Simulation summary

crystal	space group	case	method	remark	result
AgAsHgS3	Cc	(001) biaxial strain, ε = -1.5%	DFT-LDA	doubtful	hole conductivity effective mass (directional harmonic mean) 0.927 mₑ
Li5Cl4Br	I4/mmm	-	DFT (PBE)	-	hole conductivity effective mass (directional harmonic mean) 1.074 mₑ
kyanite (Al2O5Si)	-	P = 4.5 GPa	r2SCAN meta-GGA	-	hole conductivity effective mass (directional harmonic mean) 2.300 mₑ
Cs2AuCuO2	C2/m	-	r2SCAN meta-GGA	-	hole conductivity effective mass (directional harmonic mean) 0.585 mₑ; GH 6.36 GPa; modulus of elasticity (Hill average) 17.27 GPa; ν_VRH 0.358; aggregate compressional wave velocity VP 2.289 km/s
Li5OP	F-43m	-	r2SCAN meta-GGA	-	hole conductivity effective mass (directional harmonic mean) 0.412 mₑ
BaBi2HfO6	R32	-	r2SCAN+rVV10	-	hole conductivity effective mass (directional harmonic mean) 0.498 mₑ
ordered AlSe0.75S0.25	P3m1	-	PBE+D3(BJ)	-	hole conductivity effective mass (directional harmonic mean) 0.463 mₑ; GH 19.06 GPa; modulus of elasticity (Hill average) 47.56 GPa; elastic stiffness c11 97.52 GPa; elastic stiffness c12 26.31 GPa
CuNaS	P4/nmm	(001) biaxial strain, ε = +2%	DFT (PBEsol)	-	hole conductivity effective mass (directional harmonic mean) 0.262 mₑ; strain energy 3.655 meV per atom; average in-plane stress (tensile positive) 1.801 GPa
magnesium oxide (MgO)	P42/mnm	+1% [001] uniaxial strain	DFT (PBEsol)	-	hole conductivity effective mass (directional harmonic mean) 1.944 mₑ; strain energy 0.437 meV per atom; uniaxial stress (+ tensile, − compressive) 1.162 GPa
ordered Cr2S1.5Se1.5	R3	+0.8% [0001] uniaxial strain	DFT (PBEsol)	doubtful: the gap is so narrow that the bands may be inverted	hole conductivity effective mass (directional harmonic mean) 0.294 mₑ
silica (SiO2)	Cmcm	(100) biaxial strain, ε = -0.5%	DFT (PBEsol)	doubtful	hole conductivity effective mass (directional harmonic mean) 2.011 mₑ
CaO6Sn2Sr	Fm-3m	-	DFT-LDA	-	hole conductivity effective mass (directional harmonic mean) 0.980 mₑ
GeS8Si2Sn	P2	-	DFT (PBEsol)	-	hole conductivity effective mass (directional harmonic mean) 2.198 mₑ
BaPbSn2O6	P4/mmm	-3% uniaxial strain along [110], other dimensions held	DFT (PBE)	doubtful	hole conductivity effective mass (directional harmonic mean) 1.422 mₑ
BeCd2PbSe4	Pmm2	-	DFT (PBEsol)	-	hole conductivity effective mass (directional harmonic mean) 0.417 mₑ
Sr2ZrSnO6	I4/m	+2.25% biaxial strain in the (001) plane, other dimensions held	r2SCAN meta-GGA	doubtful	hole conductivity effective mass (directional harmonic mean) 2.115 mₑ
Cl8Hf3Na2	R3m	(11-20) biaxial strain, ε = +1.5%	DFT (PBEsol)	doubtful: the gap is so narrow that the bands may be inverted	hole conductivity effective mass (directional harmonic mean) 1.594 mₑ
B4N3P	R-3m	-	DFT-LDA	doubtful	hole conductivity effective mass (directional harmonic mean) 1.029 mₑ
Cu2GaInO4	P2/m	-2% [100] uniaxial strain	revPBE+D3(BJ)	doubtful: the gap is so narrow that the bands may be inverted	hole conductivity effective mass (directional harmonic mean) 1.065 mₑ
Al2O8SnZn3	Cm	-	r2SCAN meta-GGA	doubtful	hole conductivity effective mass (directional harmonic mean) 2.009 mₑ
GaO3Sc	P63/mmc	-	mBJ	-	hole conductivity effective mass (directional harmonic mean) 1.293 mₑ
Ti3SiO8	P2/m	-	GFN1-xTB (tight binding)	-	hole conductivity effective mass (directional harmonic mean) 0.931 mₑ
GaIn2N4Sc	Pm	lattice fixed to that of In2GaAlN4	rSCAN	-	hole conductivity effective mass (directional harmonic mean) 0.493 mₑ
Al2LaLuO6	R32	-1% [0001] uniaxial strain	DFT (PBEsol)	-	hole conductivity effective mass (directional harmonic mean) 0.916 mₑ; strain energy 1.224 meV per atom; uniaxial stress (+ tensile, − compressive) -3.519 GPa
AlO4ScZn	R3m	(0001) biaxial strain, ε = -1.5%	DFT (PBE)	-	hole conductivity effective mass (directional harmonic mean) 1.868 mₑ
Hf3O9Pb2Sn	P-3m1	-	r2SCAN+rVV10	-	hole conductivity effective mass (directional harmonic mean) 0.500 mₑ
AlCu2GaO4	P-3m1	+2% [0001] uniaxial strain, lateral dimensions fixed	DFT (PBEsol)	doubtful	hole conductivity effective mass (directional harmonic mean) 4.308 mₑ
monoclinic NaOH	P21/m	-	PBE+D4	doubtful	hole conductivity effective mass (directional harmonic mean) 1.357 mₑ
Pb3ZnSSe3	R3m	-	DFT-LDA	-	hole conductivity effective mass (directional harmonic mean) 0.559 mₑ
B1 rubidium hydride	-	biaxially strained by +1.5% in the (001) plane, cell otherwise fixed	DFT (PBE)	-	hole conductivity effective mass (directional harmonic mean) 0.998 mₑ; strain energy 1.010 meV per atom; average in-plane stress (tensile positive) 0.401 GPa
O7Pb3Zr2	I4/mmm	P = 3 GPa	r2SCAN meta-GGA	-	hole conductivity effective mass (directional harmonic mean) 0.551 mₑ
Mg2C	Fm-3m	-1.2% uniaxial strain along [001]	DFT (PBEsol)	doubtful	hole conductivity effective mass (directional harmonic mean) 0.392 mₑ